{"compound": "CaPS₃", "space_group": "P2₁/c, No. 14", "system": "germanium dopant on a phosphorus site, 1 in 8", "method": "SOGGA", "net spin magnetisation per cell [μB]": 0.999, "maximum spin magnetic moment on a single atom [μB]": 0.091}
{"compound": "intermetallic PtAg", "space_group": "Pmmn, No. 59", "system": "lead dopant on a silver site, 1 in 16", "method": "DFT-PBEsol", "lattice parameter along the a axis [Å]": 2.799, "lattice constant b [Å]": 4.727, "cell parameter along the c axis [Å]": 4.832, "doped-site bond distance d_avg, averaged over the 14 nearest neighbours [Å]": 2.990, "change in cell volume per atom [%]": 1.293}
{"compound": "niobium vanadium nitride (NbVN₂)", "space_group": "Imm2, No. 44", "system": "(100) facet, 8.5 Å film", "method": "DFT-PBEsol", "average nearest-neighbor distance ⟨d_NN⟩ [Å]": 2.052, "vertical distance between the film's topmost and bottommost nuclei [Å]": 7.070, "shortest nearest-neighbor distance [Å]": 1.950}
{"compound": "intermetallic NiSn₃(0001) surface", "space_group": "P6₃/m, No. 176", "system": "5.9 Å film", "method": "DFT-HSE06", "remark": "doubtful", "DOS near E_F (about ±0.2 eV) [states/eV per atom]": 0.430}